First-principles data

According to LAK, orthorhombic Hf3As2 (hafnium arsenide) (Pnma) (relaxed using the r2SCAN functional, b the shortest axis and a the longest) has a product ρλ of resistivity and mean free path (constant mean free path, along a) of 34.7 ×10⁻¹⁶ Ω m², a product ρλ of resistivity and mean free path (constant mean free path, along b) of 35.0 ×10⁻¹⁶ Ω m², a product ρλ of resistivity and mean free path (constant mean free path, along c) of 28.6 ×10⁻¹⁶ Ω m² and a product ρλ of resistivity and mean free path (constant mean free path, from the conductivity's mean over directions) of 32.5 ×10⁻¹⁶ Ω m². According to PBEsol, cubic HgTl intermetallic (Pm-3m) (r2SCAN-relaxed structure) has a product ρλ of resistivity and mean free path (constant mean free path) of 8.99 ×10⁻¹⁶ Ω m². According to r2SCAN, rhombohedral TaBe3 intermetallic (R-3m) (r2SCAN-relaxed structure) has a product ρλ of resistivity and mean free path (constant mean free path, along a) of 17.3 ×10⁻¹⁶ Ω m², a product ρλ of resistivity and mean free path (constant mean free path, along c) of 20.8 ×10⁻¹⁶ Ω m² and a product ρλ of resistivity and mean free path (constant mean free path, from the conductivity's mean over directions) of 18.3 ×10⁻¹⁶ Ω m². At the PBEsol level, monoclinic Y5Ir2 intermetallic (C2/c) (relaxed using the r2SCAN functional, b the shortest axis and a the longest) shows a product ρλ of resistivity and mean free path (constant mean free path, from the conductivity's mean over directions) of 27.5 ×10⁻¹⁶ Ω m². According to HSE06, orthorhombic BaPtCd2 intermetallic (Cmcm) (relaxed using the r2SCAN functional, a the shortest axis and b the longest) has a product ρλ of resistivity and mean free path (constant mean free path, along a) of 15.0 ×10⁻¹⁶ Ω m², a product ρλ of resistivity and mean free path (constant mean free path, along b) of 29.0 ×10⁻¹⁶ Ω m², a product ρλ of resistivity and mean free path (constant mean free path, along c) of 17.6 ×10⁻¹⁶ Ω m² and a product ρλ of resistivity and mean free path (constant mean free path, from the conductivity's mean over directions) of 19.0 ×10⁻¹⁶ Ω m². At the LAK level, CsCl-type LiHg (Pm-3m) (r2SCAN-relaxed structure) shows a product ρλ of resistivity and mean free path (constant mean free path) of 9.17 ×10⁻¹⁶ Ω m². According to PBEsol, hexagonal BaAg5 intermetallic (P6/mmm) (remark: not checked against measurements) has a product ρλ of resistivity and mean free path (constant mean free path, along a) of 20.1 ×10⁻¹⁶ Ω m², a product ρλ of resistivity and mean free path (constant mean free path, along c) of 9.21 ×10⁻¹⁶ Ω m² and a product ρλ of resistivity and mean free path (constant mean free path, averaged over directions) of 14.4 ×10⁻¹⁶ Ω m². At the r2SCAN level, L12 ZrRh3 (r2SCAN-relaxed structure) shows a product ρλ of resistivity and mean free path (constant mean free path) of 7.36 ×10⁻¹⁶ Ω m². At the LAK level, L12 TiPd3 (Pm-3m) (r2SCAN-relaxed structure) shows a product ρλ of resistivity and mean free path (constant mean free path) of 29.7 ×10⁻¹⁶ Ω m². At the r2SCAN level, cubic Y3Ni6Ga2 intermetallic (Im-3m) (r2SCAN-relaxed structure) shows a product ρλ of resistivity and mean free path (constant mean free path) of 25.1 ×10⁻¹⁶ Ω m². At the r²SCAN + spin-orbit coupling level, orthorhombic Hf5Pd9P7 (hafnium palladium phosphide) (Amm2) (relaxed using the r2SCAN functional, a the shortest axis and b the longest) shows a product ρλ of resistivity and mean free path (constant mean free path, along a) of 48.8 ×10⁻¹⁶ Ω m², a product ρλ of resistivity and mean free path (constant mean free path, along b) of 108 ×10⁻¹⁶ Ω m², a product ρλ of resistivity and mean free path (constant mean free path, along c) of 45.4 ×10⁻¹⁶ Ω m² and a product ρλ of resistivity and mean free path (constant mean free path, from the conductivity's mean over directions) of 57.9 ×10⁻¹⁶ Ω m². At the r2SCAN level, orthorhombic RuSb (ruthenium antimonide) (Pnma) (remark: not checked against measurements) shows a product ρλ of resistivity and mean free path (constant mean free path, along a) of 15.6 ×10⁻¹⁶ Ω m², a product ρλ of resistivity and mean free path (constant mean free path, along b) of 9.20 ×10⁻¹⁶ Ω m², a product ρλ of resistivity and mean free path (constant mean free path, along c) of 14.0 ×10⁻¹⁶ Ω m² and a product ρλ of resistivity and mean free path (constant mean free path, averaged over directions) of 12.3 ×10⁻¹⁶ Ω m².